DFT results

Calculations on the (100) surface of La3B2N4 [Immm] (7.2 Å film) with HSEsol+SOC yield a calculated band gap of 0.00 eV.
Calculations on CsIBr2(10-10) surface [R-3m] (11.1 Å thick) with LDA (remark: doubtful: it includes the strain energy of another functional's geometry) yield a surface energy γ of 0.16 J/m2.